With r²SCAN+U, we obtain for Cs3VF6 [P21/c] a mean Bader charge (Cs) of 0.92 e, a mean Bader charge (V) of 2.12 e and a mean Bader charge (F) of -0.81 e.
Calculations on Pd3AgZn4 [Pmmm] with r²SCAN yield a mean Bader charge (Pd) of -0.50 e, a mean Bader charge (Ag) of -0.24 e and a mean Bader charge (Zn) of 0.44 e.
With r²SCAN, we obtain for GaHf2Pt2Sb [#122] a mean Bader charge (Hf) of 1.83 e, a mean Bader charge (Pt) of -1.90 e, a mean Bader charge (Ga) of 0.20 e and a mean Bader charge (Sb) of -0.07 e.
With r²SCAN, we obtain for Au4Ga2Sn [Cmmm] a mean Bader charge (Au) of -0.54 e, a mean Bader charge (Ga) of 0.71 e and a mean Bader charge (Sn) of 0.75 e.
Calculations on CuGa5In [#123] with r²SCAN yield a mean Bader charge (Cu) of -0.36 e, a mean Bader charge (In) of 0.23 e and a mean Bader charge (Ga) of 0.03 e.
With r²SCAN, we obtain for AmO9S2 [#2] a mean Bader charge (Am) of 2.72 e, a mean Bader charge (S) of 4.02 e and a mean Bader charge (O) of -1.19 e.
Calculations on CuAu4Al2 [R-3m] with r²SCAN yield a mean Bader charge (Cu) of 0.29 e, a mean Bader charge (Au) of -1.08 e and a mean Bader charge (Al) of 2.01 e.
With r²SCAN, we obtain for SnNbSe2 [P-6m2] a mean Bader charge (Sn) of 0.35 e, a mean Bader charge (Nb) of 1.39 e and a mean Bader charge (Se) of -0.87 e.